Simulation summary

When Ta5NbN3 (R3) is calculated with HSE03, the density of states within about 0.4 eV of the Fermi level is 0.363 states/eV per atom.

We ran DFT (r2SCAN) on Hf substituting for Y (14-fold site) in Y3CTe (Cmcm) (1 in 18) and found that its density of states within about 0.4 eV of the Fermi level is 0.635 states/eV per atom.